{"formula": "Li4Tl(CN2)2(NH2)", "sg": "Cmm2, #35", "xc": "r2SCAN+rVV10", "magnetization M [μB per atom]": 0.00}
{"formula": "HfTaAl6", "sg": "P4/mmm, #123", "case": "spin-orbit: if heavy", "xc": "the bands' velocities (r2SCAN, with PBEsol's spin-orbit correction)", "r2SCAN plasma frequency [eV]": 3.08}
{"formula": "Fe3Sb", "sg": "Pm-3n, #223", "xc": "r²SCAN", "modulus of elasticity in shear [GPa]": 34, "elastic modulus [GPa]": 95}
{"formula": "YAl3N4", "sg": "P63mc", "xc": "r²SCAN", "maximum thickness-extensional electromechanical coupling k_t² [%]": 8.9, "highest longitudinal piezoelectric charge constant [pC/N]": 9.5, "maximum longitudinal piezoelectric stress coefficient [C m⁻²]": 1.64, "maximum effective transverse piezoelectric coefficient e31,f [C m⁻²]": 1.34, "piezoelectric voltage coefficient g33 along the direction of its maximum [mV m/N]": 81.9, "largest ratio of the squared effective piezoelectric coefficient e31,f to the absolute permittivity [GPa]": 17.4}